1. film of Mo₂C on AlGaN₂(0001): r2SCAN with HSE06 band edges (remark: this method failed its lab check) n-type SBH 2.37 eV, p-type SBH 1.82 eV
2. amorphous La0.6Hf0.4O1.7 on InAlAs2: dielectric-dependent PBE0 (remark: a learned potential made the glass; this method failed its lab check) calculated electronic band gap of the insulating layer 5.669 eV
3. B2 PrCd(100) on an orthorhombic NiGe(001) substrate: r2SCAN+rVV10 work of separation per unit area 3.06 J m⁻², shortest distance across the interface 2.83 angstrom, contact potential difference Φ(PrCd) − Φ(NiGe) -1.75 eV
4. MgCu2-type ZrW₂(111) on a cubic ZrO₂(111) substrate: r2SCAN+rVV10 (remark: this method failed a lab check: work of separation) work of separation per unit area 2.32 J m⁻²
5. tetragonal GeO₂(100) on a trigonal TiS₂(0001) substrate: r2SCAN+rVV10 work of separation per unit area 0.30 J m⁻², shortest distance across the interface 3.09 angstrom, interface dipole potential step ΔV 0.24 eV
6. O as an interstitial at the interface of Si on Si0.75Ge0.25(001), 1.66×10¹⁴ per cm²: r²SCAN (remark: the alloy is an ordered stand-in; a nearly equal site gives another shift) segregation energy from bulk Si₀.₇₅Ge₀.₂₅ 0.02 eV, energy of segregation from the silicon interior to the interface -0.03 eV, energy of transfer from bulk Si₀.₇₅Ge₀.₂₅ to bulk silicon 0.05 eV, shift in band alignment of silicon with respect to Si₀.₇₅Ge₀.₂₅ -0.06 eV
7. film of ScB₁₂ on InAs(100): r²SCAN interface energy per unit area 1.57 J m⁻²
8. InAs0.9375Sb0.0625/AlAs0.1875Sb0.8125 on GaSb(001): HSE06 + SOC Ec(AlAs₀.₁₈₇₅Sb₀.₈₁₂₅) - Ec(InAs₀.₉₃₇₅Sb₀.₀₆₂₅) 1.279 eV, Ev(InAs₀.₉₃₇₅Sb₀.₀₆₂₅) - Ev(AlAs₀.₁₈₇₅Sb₀.₈₁₂₅) -0.047 eV, calculated bandgap of InAs₀.₉₃₇₅Sb₀.₀₆₂₅ 0.208 eV, calculated bandgap of AlAs₀.₁₈₇₅Sb₀.₈₁₂₅ 1.441 eV
9. film of Al₃Nb on a-SiO₂: r²SCAN (remark: a learned potential made the glass) metal gate effective work function 3.860 eV, workfunction of the detached gate metal 4.217 eV, work of adhesion Wad for rigid separation 0.555 J m⁻²
10. monoclinic Y₂Si₂O₇(010)/cubic Mg₂Sn(110) heterointerface: r2SCAN+rVV10 with HSE06 band edges Ev(Y₂Si₂O₇) - Ev(Mg₂Sn) -4.70 eV, Ec(Y₂Si₂O₇) - Ec(Mg₂Sn) 1.87 eV
11. YAg on ZnO(10-10): r2SCAN with HSE06 band edges (remark: this method failed its lab check) n-type SBH -0.12 eV, p-type SBH 2.62 eV
12. beryllium substitution for indium at the TiN(001)/InP(001) interface, 1.43×10¹⁴ atoms/cm²: r²SCAN (remark: the reference site may not be converged; an idealized interface; this method failed its lab check on Si and Ge) segregation energy from bulk InP -0.65 eV
13. interface between V(110) and BaO(001): r2SCAN+rVV10 with HSE06 band edges n-type SBH -0.30 eV
14. 4H-SiC with an a-YO₀.₉₁N₀.₃₉ overlayer: r²SCAN (remark: a learned potential made the glass) insulator density 4.781 g/cc, electronic dielectric constant of the gate insulator 4.551
15. 1L MoS₂ with an a-Al₀.₉Y₀.₁O₁.₅ overlayer: dielectric-dependent PBE0 (remark: a learned potential made the glass; this method failed its lab check) calculated electronic band gap of the insulating layer 7.048 eV
16. F-43m InP(110) on F-43m CuBr(110): HSE06 (remark: not checked against measurements) Ev(InP) - Ev(CuBr) 0.06 eV, Ec(InP) - Ec(CuBr) -0.73 eV
17. body-centered cubic Ag₃PO₄(110)/orthorhombic NiFe₂O₄(100) [spinel (110)] heterointerface: r2SCAN+rVV10 with HSE06 band edges Ev(Ag₃PO₄) - Ev(NiFe₂O₄) -0.56 eV, Ec(Ag₃PO₄) - Ec(NiFe₂O₄) -1.31 eV
18. hexagonal La(0001) on a rhombohedral KTbS₂(101̄4) substrate: r2SCAN+rVV10 shortest distance across the interface 2.90 angstrom, interface dipole potential step ΔV 0.82 eV
19. film of NiSi₂ on Ga₂AsP(110): r2SCAN with HSE06 band edges (remark: this method failed a lab check: a barrier's change between two contacts on one III–V crystal; this method failed a lab check: a barrier's change between two nitrides or other such compounds on Si or Ge) n-type SBH 1.08 eV, p-type SBH 0.73 eV
20. Fe2P-type Pd₂Si(101̄0) on tetragonal AuI(001): r2SCAN+rVV10 with HSE06 band edges (remark: this method failed a lab check: a barrier's change between two metals on one substrate) n-type SBH 1.18 eV, p-type SBH 0.92 eV
21. film of HfOs on α-Ga₂O₃(0001): r2SCAN with HSE06 band edges (remark: this method failed its lab check) n-type SBH 0.10 eV, p-type SBH 4.53 eV
22. film of ZrZn on H-terminated diamond(100): r²SCAN interface energy per unit area 1.62 J m⁻²
23. Bi in place of As or P at the interface of In0.5Ga0.5As on InP(001), 1.43×10¹⁴ per cm²: HSE06 segregation energy from bulk InP -0.07 eV, segregation energy from bulk In₀.₅Ga₀.₅As 0.04 eV, partitioning energy (bulk In₀.₅Ga₀.₅As minus bulk InP) -0.12 eV, shift of the VBO and CBO (In₀.₅Ga₀.₅As − InP) 0.00 eV
24. film of V₃Sn on Si(110): r²SCAN interface energy per unit area -0.15 J m⁻²